| Compound | System | Functional | Remark | Result |
|---|---|---|---|---|
| an O vacancy in amorphous In-W oxide (In:W = 14:1) | mean over sites | HSE06 hybrid DFT | a learned potential made the glass; not checked against measurements | lowest single-hop vacancy migration barrier, charge +2 0.60 eV |
| oxygen vacancy in amorphous In–Mg–Zn–O (In:Mg:Zn = 3:1:2) | site-averaged value | DD-PBE0 | a learned potential made the glass; not checked against measurements | lowest single-hop vacancy migration barrier, charge +2 0.77 eV |
| F interstitial in 2:1:1 (In:Ga:Zn) amorphous In-Ga-Zn oxide | mean over 3 sites with 1 In + 1 Ga + 1 Zn around the defect's anion | HSE06 hybrid DFT | a learned potential made the glass; not checked against measurements; a lower hop is often missed; one hop doesn't show how mobile it is | minimum hopping barrier E_b of F in charge state -1 1.02 eV |
| single H trapped at an O vacancy in amorphous In–W–O with an In:W cation ratio of 5:1 | average of 3 sites, each coordinated by 3 In | HSE06 hybrid DFT | a learned potential made the glass; not checked against measurements; in r2SCAN it would probably ionise first at some sites | minimum one-step migration barrier of H from a metal cation to a lattice oxygen, giving OH, in the +1 charge state 1.03 eV |
| H_i in a-In-Ga-O (In:Ga = 1:2) | average, 7 sites, each with 1 In + 1 Ga around it | HSE06 hybrid DFT | a learned potential made the glass; not checked against measurements; in r2SCAN it would probably ionise first at some sites; a larger cell would probably lower r2SCAN's barrier at some sites | minimum one-step migration barrier of H from a metal cation to a lattice oxygen, giving OH, in the -1 charge state 1.39 eV |
| H interstitial in 1:1:1 (In:Ga:Sn) amorphous In-Ga-Sn oxide | site-averaged value | HISS | a learned potential made the glass; not checked against measurements; in r2SCAN it would probably ionise first at some sites; a larger cell would probably lower r2SCAN's barrier at some sites | minimum one-step migration barrier of H from a metal cation to a lattice oxygen, giving OH, in the -1 charge state 1.28 eV |
| an O vacancy holding one H in amorphous In-Ga-Zn oxide (In:Ga:Zn = 3:2:1) | mean over 3 sites with 3 In + 1 Ga around the site | HSE06 hybrid DFT | a learned potential made the glass; not checked against measurements; in r2SCAN it would probably ionise first at some sites | minimum one-step migration barrier of H from a metal cation to a lattice oxygen, giving OH, in the +1 charge state 1.22 eV |
| Cl interstitial in 5:1:3 (In:Ga:Zn) amorphous In-Ga-Zn oxide | site-averaged value | r2SCAN meta-GGA | a learned potential made the glass; not checked against measurements; a lower hop is often missed; one hop doesn't show how mobile it is | minimum hopping barrier E_b of Cl in charge state -1 1.50 eV |
| interstitial F in non-crystalline InGaZnO4 | mean over 3 sites with 1 In + 3 Zn around the defect's anion | HSE06 hybrid DFT | a learned potential made the glass; not checked against measurements; a lower hop is often missed; one hop doesn't show how mobile it is | minimum hopping barrier E_b of F in charge state -1 1.54 eV |